- (101)-oriented alpha-cristobalite SiO2 with 4.9 Q3 Si-OH surface sites per nm², band of the Si-O stretch of O bonded to Hf and Si (mixed with the Hf-O stretch of O bonded to Hf and Si; one mode per cell) at the reacting site after the step O-Hf(NEtMe)(OH)2* + H2O → O-Hf(OH)3* + HNEtMe (earlier: Hf(NEtMe)4 binds at O-H and loses NEtMe as HNEtMe, then H2O replaces the grafted group's NEtMe with OH, releasing HNEtMe (twice)), cell covering 1.6 square nanometres: r2SCAN+rVV10 (remark: such values missed their lab check in r2SCAN+rVV10; the product may have lower forms) harmonic wavenumber 1050 cm-1, harmonic wavenumber ν̃ of the deuterated analogue (D instead of H) 1046 cm-1
- hydrogen-terminated 4H-SiC(0001) with one Si-H bond per top-layer Si atom, etch step (*C)3Si• + NF3(g) → (*C)3SiF + NF2(g) (the dangling bond taking F from NF3), computational cell spanning 0.98 nm² in the surface plane: transition-state theory on HSE06-D3(BJ)//r2SCAN+rVV10 (remark: this method missed its lab check on barriers; on the hexagonally stacked one of this polytype's two terraces; semilocal DFT tends to lower or remove radicals' barriers) log10(r/s⁻¹) for barrier crossing per vacant site from the gas at 1 Torr and 25 °C 0.7, log10(r/s⁻¹) for barrier crossing per vacant site from the gas at 1 Torr and 250 °C 1.7, log10(r/s⁻¹) for barrier crossing per vacant site from the gas at 1 Torr and 600 °C 2.4, log10 of the rate constant in s⁻¹ for reaction from the adsorbed state at 25 °C 9.1
- bare CoSi2(111), ending in a Si-Co-Si trilayer, ordered monolayer of the carboxylic acid C11H5F17O2 (R-COOH → RCOO* + ½ H2, R = 1H,1H,2H,2H-perfluorodecyl), surface density 3.28 molecules per nm², 2 in each cell: optB88-vdW on rev-vdW-DF2 geometries (remark: not checked against measurements; noisy by about 0.05 eV) work function of the bare surface 5.32 eV
- aqueous conversion of [Bi(NO3)(OH)(H2O)5]⁺ (distorted pentagonal bipyramidal, singlet, ligand bound by 1 O) to [Bi(NO3)(OH)(H2O)3]⁺ (square pyramidal, singlet, ligand bound by 1 O), balanced by liquid water; ligand, in any protonation state: nitrate: ωB97M-V/SMD//B3LYP-D4 with no outer waters (remark: not checked against measurements) standard Gibbs energy difference (products − reactants) at 25 °C -7.5 kJ/mol
- a-InGaZnO (In:Ga:Zn = 4:1:1), In atom (bonded to 6 O; 3.92 Å from the defect) at an O vacancy (charge 0; the missing O was bonded to 2 In, 1 Ga and 1 Zn; nearest metals Zn at 1.7 Å, Ga at 2.0 Å, In at 2.4 Å, In at 2.6 Å and Ga at 3.2 Å): LAK on r2SCAN geometries (remark: such values missed their lab check, which had only other elements; a learned potential made the glass) ¹¹⁵In C_Q 135 MHz
- a-InGaZnO (In:Ga:Zn = 3:2:1), O atom (bonded to 2 In and 2 Ga; to 1 In and 2 Ga without the defect; 2.55 Å from the defect) at an O vacancy (charge 0; the missing O was bonded to 2 In and 2 Ga; nearest metals Ga at 1.7 Å, Ga at 1.8 Å, In at 2.0 Å, In at 2.4 Å and In at 3.5 Å): HSE06 on r2SCAN geometries (remark: such values missed their lab check; a learned potential made the glass; includes a lasting rearrangement of the glass) C_Q(¹⁷O) -3.60 MHz
- amorphous In-Zn oxide (In:Zn = 5:1), O atom (neighbours In at 2.11 Å (which has 5 O), In at 2.23 Å (5 O), In at 2.30 Å (6 O), In at 2.31 Å (6 O); 2.41 Å from the defect) at interstitial H (charge -1; as H on metal; nearest metals In at 1.9 Å, In at 2.0 Å, In at 2.8 Å, Zn at 3.0 Å and In at 3.2 Å): LAK on r2SCAN geometries (remark: such values missed their lab check; a learned potential made the glass; usually not the lowest form at this charge; includes a lasting rearrangement of the glass) C_Q(¹⁷O) -4.06 MHz, quadrupolar asymmetry 0.44
- one adsorbed Fe atom on an Pd(111) substrate: transition-state theory on r2SCAN+rVV10 with PBEsol's prefactor (remark: this method missed its lab check on barriers; the slab's magnetism may be an artefact) hop frequency per pathway in the easiest direction at 25 °C 1.3e+10 s⁻¹, hop frequency per pathway in the easiest direction at 100 °C 4e+10 s⁻¹, hop frequency per pathway in the easiest direction at 250 °C 1.4e+11 s⁻¹
- reaction Sc(Me-amd)Cp2* → Sc(Me-amd)(Cp)* + (Cp)* on Al/Sc-terminated Al3Sc(111), Me-amd: N,N'-dimethylacetamidinate: RPBE//rev-vdW-DF2 (remark: no saddle, as the path falls straight to the products; the reactant is unbound in this method, so this means little) barrier along the proposed path, relative to the adsorbed reactant 1.15 eV
- intermediate in the insertion channel leading to Nb(GeH2F)F4 in the gas-phase NbF5 + GeH2 reaction, spin singlet, original and newly formed bonds coexisting: PW6B95-D3(BJ)//ωB97X-D3(BJ) (remark: not checked against measurements) H − H(separated reactants) at 298 K -90.7 kJ/mol
- AlN(10-10), with one OH on each top Al and one H on each top N, band of the bend of NH bonded to three Al (the lower in wavenumber of 2 such; one mode per cell) at the reacting site before the step O-H* + HfCl4 → O-HfCl3* + HCl, 0.9 nm² cell: r2SCAN+rVV10 (remark: not checked against measurements) out-of-plane IR intensity per cell 0.8 km/mol
- Ge(111) with one H bonded to every outermost Ge atom, etch step (*Ge)GeH2(OH) + H(g) → *Ge• + GeH3(OH)(g) (H• breaking the last Ge-Ge back bond), simulation cell with a 1.25 nm² cross-section parallel to the surface: RPBE//r2SCAN+rVV10 (remark: not checked against measurements) energy of adsorption before the reaction step (negative if bound) 0.04 eV, ΔE (separated reactants → separated products) -1.42 eV, final-state energy before desorption, relative to the separated reactants -1.29 eV, energy of the desorbed gaseous product relative to its adsorbed state -0.12 eV
- beta-Ga2O3 [C2/m], K on Ga's site, on the Ga site with 6 O neighbours at a mean 2.00 Å, net spin 0 μB at charge 0 and 1 μB at charge -1: r2SCAN (remark: one charge is never the lowest (negative U); this method missed its lab check) (0/−) thermodynamic transition level above the valence band edge 0.55 eV, (0/−) thermodynamic transition level below the conduction band edge 2.48 eV
- alpha-gallium nitride, Be_{i}–Cd_{Ga} complex, most favourable atomic arrangement for each defect charge: r2SCAN (remark: not checked against measurements) lowest diagonal component of the elastic dipole tensor in its principal axes, for charge state +1 and a Fermi level at the valence band edge (positive if it swells the crystal) 15.9 eV, middle eigenvalue of the elastic dipole tensor, charge state +1, E_F at the valence band maximum (positive for lattice expansion) 18.9 eV, P_max(q = +1, E_F = E_VBM), largest eigenvalue of the elastic dipole tensor (positive = expansion) 19.4 eV
- a-GaZnO (Ga:Zn = 5:1), Zn atom (bonded to 4 O; 3.41 Å from the defect) at interstitial H (charge -1; as H on metal; nearest metals Ga at 1.6 Å, Ga at 1.7 Å, Ga at 2.8 Å, Ga at 3.0 Å and Ga at 3.1 Å): HSE06 on r2SCAN geometries (remark: such values missed their lab check; a learned potential made the glass; usually not the lowest form at this charge) electric quadrupole interaction constant C_Q(⁶⁷Zn) 14.2 MHz
- HfZrO4 [Pc], N on O's site next to N on O's site, polar orthorhombic phase, Hf and Zr in alternate (001) planes, charge +3, spin 1/2, on the O site with 2 Hf and 1 Zr at a mean 2.11 Å and the O site with 2 Hf and 2 Zr at a mean 2.19 Å, about C1 symmetry, nucleus: O with 2 Zr at 1.97 to 2.15 Å and 1 Hf at 2.09 Å, 3.07 Å from the atom with the most spin: HSE06 (remark: the sign means little, as η is near 1) oxygen-17 quadrupole coupling constant (QCC) 1.10 MHz, η_EFG 0.96